Simulation summary

r2SCAN meta-GGA run on Y15Ga3TeS11 [P1], (122) slab finished: E_surf = 0.80 J/m²
r²SCAN+rVV10 run on Ga2Al2GeSb2Te [P21212], (011) surface finished: E_surf = 0.74 J/m²
r2SCAN meta-GGA run on Be27PoS26 [R3m], (0001) slab (remark: may be polar) finished: E_surf = 0.92 J/m²
DFT-LDA run on Mg3Cu2 [C2/m], (001) slab finished: E_surf = 0.82 J/m²
r2SCAN meta-GGA run on TaGa3 [P6/mmm], (11-20) slab finished: E_surf = 1.10 J/m²
r²SCAN+rVV10 run on K2PbSnIBrCl4 [P-1], (11-1) slab finished: E_surf = 0.23 J/m²
r2SCAN meta-GGA run on MnCoSi2 [P21], (100) slab finished: E_surf = 1.98 J/m²
r²SCAN+rVV10 run on tantalum oxytriiodide [P21/m], (10-3) slab finished: E_surf = 0.13 J/m²